formula; system; theory; remark; lower limit of the base-10 logarithm of the rate of uptake on TiN(100) relative to that on SiO₂ at 400 °C; lower limit of the base-10 logarithm of the rate of uptake on TiN(100) relative to that on SiO₂ at 550 °C; upper limit of the common logarithm of the ratio of the uptake rate on the (100) surface of TiN to that on SiO₂ at 400 °C; upper limit of the common logarithm of the ratio of the uptake rate on the (100) surface of TiN to that on SiO₂ at 550 °C
clean TiN(100) vs. a-SiO₂ with 4.1 OH/nm²; "initial uptake of MoOCl4 after the inhibitor butanal (100 Pa; a layer with a one-molecule gap in each cell wherever it stays), precursor partial pressure 10 Pa"; transition-state theory on rev-vdW-DF2//r²SCAN+rVV10 (no better than guessing on published processes); "this method missed its lab check on sticking probabilities; first steps on ideal surfaces, not a film's selectivity; one patch of a glass that a learned potential made; the limits are for a further step that takes 1 s or no time; the slab has a lower form; this approach missed its lab check on selectivity; uptake on TiN(100) is rough"; 1.5; -1.3; 2.9; 3.2